Computed values

Compound & Case & Theory & Remark & Result \\
\hline
amorphous indium gallium zinc oxide with an atomic ratio of In:Ga:Zn = 1:2:1 & O atom (bonded to 2 Ga and 1 Zn; 2.48 Å from the defect) at an O vacancy (charge +2; the missing O was bonded to 3 Ga; nearest metals Ga at 2.0 Å, Ga at 2.1 Å, Ga at 2.2 Å, Zn at 2.7 Å and Zn at 3.1 Å) & r²SCAN & not checked against measurements; a learned potential made the glass; without the cell's charged background, about 0.2 eV higher per unit of positive charge; with the core hole its sign may differ & initial-state O 1s binding-energy shift (relative to its element's mean in the defect-free film) 0.23 eV; initial-state O 1s binding-energy shift (relative to the same atom without the defect) 0.12 eV \\
InGaZnO4 quenched into the amorphous state at 270 K ps⁻¹ & O atom (bonded to 2 Ga and 1 Zn; 2.97 Å from the defect) at an O vacancy holding two H (charge +2; as one H on metal and a hydroxyl; the missing O was bonded to 2 In and 2 Ga; nearest metals Ga at 1.8 Å, In at 2.0 Å, Ga at 2.4 Å, In at 2.6 Å and In at 3.7 Å) & r²SCAN & not checked against measurements; a learned potential made the glass; without the cell's charged background, about 0.2 eV higher per unit of positive charge; with the core hole its sign may differ & initial-state O 1s binding-energy shift (relative to its element's mean in the defect-free film) 0.62 eV; initial-state O 1s binding-energy shift (relative to the same atom without the defect) 0.05 eV \\
amorphous indium gallium zinc oxide with an atomic ratio of In:Ga:Zn = 2:1:1 & O atom (neighbours Ga at 1.83 Å (which has 4 O), In at 2.19 Å (5 O), In at 2.21 Å (6 O), In at 2.58 Å (6 O)), no defects, quench #5 & r²SCAN & not checked against measurements; a learned potential made the glass & initial-state O 1s binding-energy shift (relative to its element's mean in the defect-free film) -0.07 eV \\
amorphous In-Zn oxide (In:Zn = 1:3) & O atom (bonded to 4 Zn; 2.64 Å from the defect) at interstitial H (charge -1; as H on metal; nearest metals Zn at 1.6 Å, Zn at 1.8 Å, Zn at 1.8 Å, Zn at 2.5 Å and Zn at 3.3 Å) & r²SCAN & not checked against measurements; a learned potential made the glass; usually not the lowest form at this charge; without the cell's charged background, about 0.2 eV higher per unit of positive charge; with the core hole its sign may differ & initial-state O 1s binding-energy shift (relative to its element's mean in the defect-free film) 0.08 eV; initial-state O 1s binding-energy shift (relative to the same atom without the defect) -0.02 eV \\
amorphous In-Ga-O with In:Ga = 1:1 & O atom (neighbours Ga at 1.91 Å (which has 5 O), In at 2.09 Å (4 O), In at 2.13 Å (5 O); 3.06 Å from the defect) at an O vacancy (charge 0; the missing O was bonded to 2 In and 1 Ga; nearest metals In at 1.8 Å, In at 2.3 Å, Ga at 3.0 Å, Ga at 3.1 Å and Ga at 3.3 Å) & r²SCAN & not checked against measurements; a learned potential made the glass; with the core hole its sign may differ & initial-state O 1s binding-energy shift (relative to its element's mean in the defect-free film) -0.30 eV; initial-state O 1s binding-energy shift (relative to the same atom without the defect) -0.33 eV \\
amorphous Ga-Zn-O with Ga:Zn = 2:1 & O atom (bonded to 2 Ga and 1 Zn; 2.98 Å from the defect) at an O vacancy holding two H (charge +2; as one H on metal and a hydroxyl; the missing O was bonded to 3 Ga; nearest metals Ga at 1.6 Å, Ga at 2.0 Å, Ga at 2.7 Å, Ga at 3.4 Å and Ga at 3.4 Å) & r²SCAN & not checked against measurements; a learned potential made the glass; includes a lasting rearrangement of the glass; without the cell's charged background, about 0.2 eV higher per unit of positive charge; with the core hole its sign may differ & initial-state O 1s binding-energy shift (relative to its element's mean in the defect-free film) 0.47 eV; initial-state O 1s binding-energy shift (relative to the same atom without the defect) 0.05 eV \\
amorphous indium gallium zinc oxide with an atomic ratio of In:Ga:Zn = 3:1:2 & O atom (bonded to 2 In and 1 Zn; to 3 In and 1 Zn without the defect; 2.83 Å from the defect) at interstitial H (charge +1; as a hydroxyl; nearest metals Zn at 2.4 Å, In at 2.7 Å, In at 2.7 Å, In at 2.7 Å and Ga at 3.4 Å) & r²SCAN & not checked against measurements; a learned potential made the glass; without the cell's charged background, about 0.2 eV higher per unit of positive charge; with the core hole its sign may differ & initial-state O 1s binding-energy shift (relative to its element's mean in the defect-free film) -0.62 eV; initial-state O 1s binding-energy shift (relative to the same atom without the defect) 0.08 eV \\
amorphous Ga2O3 & O atom (bonded to 3 Ga; 2.55 Å from the defect) at interstitial H (charge +1; as a hydroxyl; nearest metals Ga at 2.4 Å, Ga at 2.6 Å, Ga at 2.6 Å, Ga at 3.1 Å and Ga at 3.4 Å) & r²SCAN & not checked against measurements; a learned potential made the glass; includes a lasting rearrangement of the glass; without the cell's charged background, about 0.2 eV higher per unit of positive charge; with the core hole its sign may differ & initial-state O 1s binding-energy shift (relative to its element's mean in the defect-free film) 0.17 eV; initial-state O 1s binding-energy shift (relative to the same atom without the defect) 0.15 eV \\
amorphous indium gallium zinc oxide with an atomic ratio of In:Ga:Zn = 10:1:1 & O atom (bonded to 4 In; to 3 In without the defect; 2.85 Å from the defect) at an O vacancy holding two H (charge 0; as two H on metals; the missing O was bonded to 3 In and 1 Zn; nearest metals In at 2.1 Å, In at 2.2 Å, Zn at 2.3 Å, In at 3.1 Å and In at 3.2 Å) & r²SCAN & not checked against measurements; a learned potential made the glass; with the core hole its sign may differ & initial-state O 1s binding-energy shift (relative to its element's mean in the defect-free film) -0.12 eV; initial-state O 1s binding-energy shift (relative to the same atom without the defect) -0.13 eV \\
amorphous In-Ga-Zn oxide (In:Ga:Zn = 2:1:2) & O atom (bonded to 1 In and 3 Zn; 3.25 Å from the defect) at interstitial H (charge -1; as a hydroxyl; nearest metals Ga at 2.4 Å, Zn at 2.4 Å, Zn at 2.6 Å, Zn at 2.7 Å and Zn at 2.9 Å) & r²SCAN & not checked against measurements; a learned potential made the glass; metals trap two of the electrons, and in HSE06 such forms are almost never as stable as charge +1; includes a lasting rearrangement of the glass; without the cell's charged background, about 0.2 eV higher per unit of positive charge; with the core hole its sign may differ & initial-state O 1s binding-energy shift (relative to its element's mean in the defect-free film) 0.21 eV; initial-state O 1s binding-energy shift (relative to the same atom without the defect) -0.23 eV \\
amorphous In-Ga-O with In:Ga = 2:1 & O atom (bonded to 3 In and 1 Ga; 2.98 Å from the defect) at an O vacancy holding two H (charge 0; as two H on metals; the missing O was bonded to 4 In; nearest metals In at 2.1 Å, In at 2.2 Å, In at 2.6 Å, In at 2.6 Å and In at 3.5 Å) & r²SCAN & not checked against measurements; a learned potential made the glass; with the core hole its sign may differ & initial-state O 1s binding-energy shift (relative to its element's mean in the defect-free film) 0.14 eV; initial-state O 1s binding-energy shift (relative to the same atom without the defect) 0.04 eV \\
amorphous indium gallium zinc oxide with an atomic ratio of In:Ga:Zn = 1:1:2 & O atom (bonded to 1 Ga and 2 Zn; 3.20 Å from the defect) at an O vacancy (charge 0; the missing O was bonded to 1 In, 1 Ga and 2 Zn; nearest metals Ga at 1.7 Å, Zn at 1.7 Å, In at 1.8 Å, Zn at 2.3 Å and In at 3.4 Å) & r²SCAN & not checked against measurements; a learned potential made the glass; with the core hole its sign may differ & initial-state O 1s binding-energy shift (relative to its element's mean in the defect-free film) -0.48 eV; initial-state O 1s binding-energy shift (relative to the same atom without the defect) -0.13 eV \\
amorphous indium gallium zinc oxide with an atomic ratio of In:Ga:Zn = 1:1:4 & O atom (bonded to 1 Ga and 3 Zn; 3.17 Å from the defect) at an O vacancy (charge 0; the missing O was bonded to 1 Ga and 2 Zn; nearest metals Ga at 1.5 Å, Zn at 1.7 Å, Zn at 1.7 Å, Zn at 3.4 Å and Zn at 3.4 Å) & r²SCAN & not checked against measurements; a learned potential made the glass; with the core hole its sign may differ & initial-state O 1s binding-energy shift (relative to its element's mean in the defect-free film) -0.32 eV; initial-state O 1s binding-energy shift (relative to the same atom without the defect) 0.06 eV \\
amorphous indium gallium zinc oxide with an atomic ratio of In:Ga:Zn = 1:4:1 & O atom (bonded to 2 In and 1 Ga; 2.87 Å from the defect) at interstitial H (charge -1; as a hydroxyl; nearest metals Ga at 2.6 Å, In at 2.7 Å, In at 2.8 Å, In at 2.9 Å and Zn at 2.9 Å) & r²SCAN & not checked against measurements; a learned potential made the glass; metals trap two of the electrons, and in HSE06 such forms are almost never as stable as charge +1; includes a lasting rearrangement of the glass; without the cell's charged background, about 0.2 eV higher per unit of positive charge; with the core hole its sign may differ & initial-state O 1s binding-energy shift (relative to its element's mean in the defect-free film) -0.76 eV; initial-state O 1s binding-energy shift (relative to the same atom without the defect) -0.43 eV \\
amorphous indium gallium zinc oxide with an atomic ratio of In:Ga:Zn = 2:1:3 & O atom (bonded to 1 In, 1 Ga and 2 Zn; 3.34 Å from the defect) at an O vacancy (charge 0; the missing O was bonded to 1 In, 1 Ga and 2 Zn; nearest metals Ga at 1.7 Å, In at 1.9 Å, Zn at 2.0 Å, Zn at 2.6 Å and Ga at 2.8 Å) & r²SCAN & not checked against measurements; a learned potential made the glass; it may ionize in a larger cell; with the core hole its sign may differ & initial-state O 1s binding-energy shift (relative to its element's mean in the defect-free film) 0.27 eV; initial-state O 1s binding-energy shift (relative to the same atom without the defect) -0.21 eV \\
amorphous In-Zn-O with In:Zn = 1:1 & O atom (bonded to 1 In and 3 Zn; 2.56 Å from the defect) at interstitial H (charge +1; as a hydroxyl; nearest metals Zn at 2.4 Å, In at 2.5 Å, Zn at 2.6 Å, In at 2.7 Å and Zn at 2.7 Å) & r²SCAN & not checked against measurements; a learned potential made the glass; includes a lasting rearrangement of the glass; without the cell's charged background, about 0.2 eV higher per unit of positive charge; with the core hole its sign may differ & initial-state O 1s binding-energy shift (relative to its element's mean in the defect-free film) 0.01 eV; initial-state O 1s binding-energy shift (relative to the same atom without the defect) 0.08 eV \\
amorphous In-Ga-O with In:Ga = 3:1 & O atom (bonded to 3 In and 1 Ga; 2.80 Å from the defect) at interstitial H (charge -1; as H on metal; nearest metals Ga at 1.5 Å, In at 2.3 Å, In at 2.5 Å, In at 3.3 Å and Ga at 3.4 Å) & r²SCAN & not checked against measurements; a learned potential made the glass; usually not the lowest form at this charge; includes a lasting rearrangement of the glass; without the cell's charged background, about 0.2 eV higher per unit of positive charge; with the core hole its sign may differ & initial-state O 1s binding-energy shift (relative to its element's mean in the defect-free film) -0.42 eV; initial-state O 1s binding-energy shift (relative to the same atom without the defect) -0.12 eV \\
amorphous In-Ga oxide (In:Ga = 1:2) & O atom (bonded to 2 In and 1 Ga; 2.68 Å from the defect) at an O vacancy (charge 0; the missing O was bonded to 1 In and 2 Ga; nearest metals Ga at 1.6 Å, Ga at 1.7 Å, In at 2.2 Å, In at 3.3 Å and Ga at 3.5 Å) & r²SCAN & not checked against measurements; a learned potential made the glass; with the core hole its sign may differ & initial-state O 1s binding-energy shift (relative to its element's mean in the defect-free film) -0.69 eV; initial-state O 1s binding-energy shift (relative to the same atom without the defect) -0.09 eV \\
amorphous indium gallium zinc oxide with an atomic ratio of In:Ga:Zn = 2:2:1 & O atom (bonded to 1 In and 2 Zn; 2.73 Å from the defect) at interstitial H (charge -1; as a hydroxyl; nearest metals Ga at 2.4 Å, Zn at 2.4 Å, Ga at 2.6 Å, In at 2.8 Å and Zn at 2.9 Å) & r²SCAN & not checked against measurements; a learned potential made the glass; it may ionize in a larger cell; metals trap two of the electrons, and in HSE06 such forms are almost never as stable as charge +1; without the cell's charged background, about 0.2 eV higher per unit of positive charge; with the core hole its sign may differ & initial-state O 1s binding-energy shift (relative to its element's mean in the defect-free film) -0.56 eV; initial-state O 1s binding-energy shift (relative to the same atom without the defect) 0.06 eV \\
amorphous In2O3 & O atom (bonded to 4 In; 3.10 Å from the defect) at an O vacancy holding two H (charge +2; as one H on metal and a hydroxyl; the missing O was bonded to 4 In; nearest metals In at 1.9 Å, In at 2.2 Å, In at 2.3 Å, In at 2.5 Å and In at 3.7 Å) & r²SCAN & not checked against measurements; a learned potential made the glass; without the cell's charged background, about 0.2 eV higher per unit of positive charge; with the core hole its sign may differ & initial-state O 1s binding-energy shift (relative to its element's mean in the defect-free film) 0.30 eV; initial-state O 1s binding-energy shift (relative to the same atom without the defect) 0.10 eV \\
amorphous indium gallium zinc oxide with an atomic ratio of In:Ga:Zn = 1:3:6 & O atom (bonded to 1 Ga and 2 Zn; 1.81 Å from the defect) at an O vacancy holding two H (charge +2; as one H on metal and a hydroxyl; the missing O was bonded to 1 In, 1 Ga and 2 Zn; nearest metals Ga at 1.9 Å, Zn at 2.0 Å, Zn at 2.2 Å, In at 3.1 Å and Ga at 3.5 Å) & r²SCAN & not checked against measurements; a learned potential made the glass; without the cell's charged background, about 0.2 eV higher per unit of positive charge; with the core hole its sign may differ & initial-state O 1s binding-energy shift (relative to its element's mean in the defect-free film) -0.37 eV; initial-state O 1s binding-energy shift (relative to the same atom without the defect) 0.35 eV \\
amorphous indium gallium zinc oxide with an atomic ratio of In:Ga:Zn = 3:1:1 & O atom (bonded to 3 In; 2.06 Å from the defect) at an O vacancy holding two H (charge +2; as one H on metal and a hydroxyl; the missing O was bonded to 1 In and 3 Zn; nearest metals In at 2.0 Å, Zn at 2.1 Å, Zn at 2.3 Å, Zn at 2.8 Å and Zn at 3.1 Å) & r²SCAN & not checked against measurements; a learned potential made the glass; without the cell's charged background, about 0.2 eV higher per unit of positive charge; with the core hole its sign may differ & initial-state O 1s binding-energy shift (relative to its element's mean in the defect-free film) -0.18 eV; initial-state O 1s binding-energy shift (relative to the same atom without the defect) 0.24 eV \\
amorphous indium gallium zinc oxide with an atomic ratio of In:Ga:Zn = 2:3:1 & O atom (of a hydroxyl; neighbours Ga at 1.88 Å (which has 5 O), In at 2.21 Å (6 O); H at 0.971 Å; 0.97 Å from the defect) at interstitial H (charge +1; as a hydroxyl; nearest metals Ga at 2.4 Å, In at 2.4 Å, Zn at 2.5 Å, Ga at 2.6 Å and Ga at 2.9 Å) & r²SCAN & not checked against measurements; a learned potential made the glass; without the cell's charged background, about 0.2 eV higher per unit of positive charge; with the core hole its sign may differ & initial-state O 1s binding-energy shift (relative to its element's mean in the defect-free film) 0.99 eV; initial-state O 1s binding-energy shift (relative to the same atom without the defect) 2.02 eV \\
amorphous indium gallium zinc oxide with an atomic ratio of In:Ga:Zn = 4:2:3 & O atom (bonded to 2 In and 1 Zn; 3.32 Å from the defect) at an O vacancy (charge +2; the missing O was bonded to 4 In; nearest metals In at 2.3 Å, In at 2.3 Å, In at 2.6 Å, In at 2.6 Å and In at 3.3 Å) & r²SCAN & not checked against measurements; a learned potential made the glass; without the cell's charged background, about 0.2 eV higher per unit of positive charge; with the core hole its sign may differ & initial-state O 1s binding-energy shift (relative to its element's mean in the defect-free film) -0.29 eV; initial-state O 1s binding-energy shift (relative to the same atom without the defect) 0.21 eV \\